Within r2SCAN with HSE06 band edges, Re substituting for Al (Re_Al) in zinc-blende aluminum phosphide [F-43m] (best-case growth conditions for incorporation, μ_Re = -0.13 eV and μ_Al = -0.83 eV with the elemental standard states as zero) (remark: not checked against measurements) is found to have a defect formation energy at the valence band maximum (q = +3) of 1.83 eV, a defect formation energy at the valence band maximum (q = +2) of 1.21 eV, a defect formation energy at the valence band maximum (q = +1) of 1.69 eV, a defect formation energy at the valence band maximum (q = 0) of 2.72 eV, a defect formation energy at the valence band maximum (q = -1) of 5.04 eV and a defect formation energy at the valence band maximum (q = -2) of 7.99 eV.
Within HSE06, Rh on Hf's site in HfZrO4 [P21] (an ordered alloy, with the pure elements as reservoirs) (remark: an unsure finite-size correction; a hybrid suits this metal reservoir poorly; not checked against measurements) is found to have a defect formation energy at the valence band maximum (q = -5) of 29.21 eV.
Cd substituting for Ti (Cd_Ti) in tetragonal lead titanate [P4mm] (best-case growth conditions for incorporation, μ_Cd = -1.42 eV and μ_Ti = -8.05 eV with the elemental standard states as zero) was studied in r2SCAN with HSE06 band edges (remark: not checked against measurements), where its defect formation energy at the valence band maximum (q = 0) equals 2.33 eV, its defect formation energy at the valence band maximum (q = -2) equals 2.94 eV and its defect formation enthalpy with the Fermi energy at midgap equals -0.12 eV.
Within HSE06, Ru on Ba's site in rhombohedral BaTiO3 [R3m] (with the pure elements as reservoirs) (remark: not converged with the cell's size; a hybrid suits this metal reservoir poorly; not checked against measurements) is found to have a defect formation energy at the valence band maximum (q = -1) of 10.68 eV.
Within r2SCAN+rVV10 with HSE06 band edges, interstitial Mo (Mo_i) in antimonselite (antimony selenide) (best-case growth conditions for incorporation, μ_Mo = -1.3 eV with the elemental standard state as zero) (remark: a lower state may be missing; not checked against measurements) is found to have a defect formation energy at the valence band maximum (q = -1) of 4.11 eV, a defect formation energy at the valence band maximum (q = -2) of 4.96 eV, a defect formation energy at the valence band maximum (q = -3) of 6.14 eV, a defect formation energy at the valence band maximum (q = -4) of 7.37 eV and a defect formation enthalpy with the Fermi energy at midgap of 2.09 eV.
Within r2SCAN+rVV10 with HSE06 band edges, Bi substituting for Ga (Bi_Ga) in gallium antimonide-I (best-case growth conditions for incorporation, μ_Bi = -0.03 eV and μ_Ga = -0.42 eV with the elemental standard states as zero) (remark: an unsure finite-size correction; not checked against measurements) is found to have a defect formation energy at the valence band maximum (q = +2) of 1.06 eV, a defect formation energy at the valence band maximum (q = +1) of 1.10 eV, a defect formation energy at the valence band maximum (q = 0) of 1.58 eV, a defect formation energy at the valence band maximum (q = -1) of 2.88 eV, a defect formation energy at the valence band maximum (q = -2) of 4.09 eV and a defect formation enthalpy with the Fermi energy at midgap of 1.54 eV.
C substituting for Zn (C_Zn) in zinc-blende ZnS [F-43m] (best-case growth conditions for incorporation, μ_C = 0 eV and μ_Zn = -1.97 eV with the elemental standard states as zero) was studied in r2SCAN with HSE06 band edges (remark: not checked against measurements), where its defect formation energy at the valence band maximum (q = +2) equals 2.30 eV, its defect formation energy at the valence band maximum (q = +1) equals 3.04 eV, its defect formation energy at the valence band maximum (q = 0) equals 4.94 eV, its defect formation energy at the valence band maximum (q = -1) equals 7.17 eV, its defect formation energy at the valence band maximum (q = -2) equals 10.43 eV and its defect formation enthalpy with the Fermi energy at midgap equals 4.73 eV.
Pd substituting for Si (Pd_Si) in zinc-blende Ge0.5Si0.5 (μ_i = μ_i(pure element) for every species) was studied in HSE06 (remark: a hybrid suits this metal reservoir poorly; not checked against measurements), where its defect formation energy at the valence band maximum (q = +1) equals 0.88 eV.
Within r2SCAN+rVV10 with HSE06 band edges, Te substituting for S (Te_S) in 1T-hafnium disulfide (best-case growth conditions for incorporation, μ_Te = -0.03 eV and μ_S = -1.27 eV with the elemental standard states as zero) (remark: not checked against measurements) is found to have a defect formation energy at the valence band maximum (q = +1) of 0.07 eV, a defect formation energy at the valence band maximum (q = 0) of 0.20 eV and a defect formation enthalpy with the Fermi energy at midgap of 0.20 eV.